Ag6AuCu3 (C2) by MACE-MPA-0 (machine-learned potential) (remark: doubtful: the cell and its end members may not have kept one structure) => energy relative to the composition-weighted average of Au2Ag3 and Cu2Ag3 in their Immm forms 5.464 meV atom⁻¹